DFT results

Formula, Space group, Theory, Result
AlBNAs, P3m1, DFT-LDA, density of electronic states g(E) within roughly 0.2 eV on either side of the Fermi level 0.119 states/eV per atom
ordered InTe0.25Se0.5S0.25, Cm, HSE06@PBE, calculated VBM–CBM gap 0.64 eV